DFT results

According to r²SCAN, monoclinic Al4 C2 Mn1 (No. 12) has a shear modulus G of 68 GPa and an E-modulus of 167 GPa. At the r2SCAN+U level, triclinic Cu1 O7 Pt2 Ti1 (No. 2) shows a net magnetization of 0.00 μ_B/atom. According to r2SCAN+U, monoclinic Bi2 Fe1 O6 Sc1 (No. 7) has a cell volume per atom of 13.2 Å^3/atom. According to r²SCAN, the (01-18) surface of LuScPdB3C3Bi (R3) has a surface energy γ of 1.61 J/m². At the r²SCAN level, ZnCo3S4 (P3m1) shows a calculated electronic band gap of 0.58 eV. According to PBEsol, tetragonal Al1 Ir4 Sc3 (No. 123) has a formation energy from the elements of -0.98 eV atom⁻¹. At the PBEsol level, tetragonal B2 Ba1 Pt2 (No. 139) shows a formation energy from the elements of -0.36 eV atom⁻¹. At the HSE06 level, cubic Cs2 I6 Sn1 (No. 225) shows a calculated lowest direct bandgap of 0.77 eV.